DFT results

ωB97X-D3(BJ) predicts that gaseous Hf(MeCp)Me(OMe)⁻ (singlet, anion of: methoxo(methyl)(methylcyclopentadienyl)hafnium) (remark: more diffuse functions might bind the anion more) has a Hirshfeld charge on the Hf atom of 0.25 e, a Hirshfeld charge on the methylcyclopentadienyl ligand of -0.53 e, a Hirshfeld charge on the methyl ligand of -0.37 e and a Hirshfeld charge on the methoxo ligand of -0.35 e.
ωB97X-D3(BJ) gives gaseous HfCp2F2⁺ (doublet, cation of: bis(cyclopentadienyl)difluorohafnium) a Hirshfeld charge on the Hf atom of 0.69 e, a least positive Hirshfeld charge on one cyclopentadienyl ligand of 0.31 e, a most positive Hirshfeld charge on one cyclopentadienyl ligand of 0.52 e, a Hirshfeld charge on each F atom of -0.26 e, a Hirshfeld spin population on the Hf atom of 0.03 and a lowest Hirshfeld spin population on one cyclopentadienyl ligand of 0.27.
ωB97X-D3(BJ) predicts that gaseous HfH(NMe2)3 (name: tris(dimethylamido)hydridohafnium) has a Hirshfeld charge on the Hf atom of 0.61 e, a Hirshfeld charge on the lone H on the central Hf of -0.22 e and a Hirshfeld charge on each dimethylamido ligand of -0.13 e.
ωB97X-D3(BJ) predicts that gaseous HfCp2 (name: bis(cyclopentadienyl)hafnium) (remark: a ground state's spin is unsure) has a Hirshfeld charge on the Hf atom of 0.25 e, a Hirshfeld charge on each cyclopentadienyl ligand of -0.13 e, a Hirshfeld spin population on the Hf atom of 1.51 and a Hirshfeld spin population on each cyclopentadienyl ligand of 0.24.